## interstitial N in the Cu(100) subsurface, 1.7 × 10¹⁴ N atoms/cm², most stable position in the 2.15–4.3 Å depth range
RPBE on rescaled rev-vdW-DF2 geometries results
remark: the same calculation in rev-vdW-DF2 missed its lab check on pure metals
absorption energy of N relative to NH3(g) − 3/2 H2(g) (negative = exothermic): 3.08 eV
ΔE vs. N(ads): 1.30 eV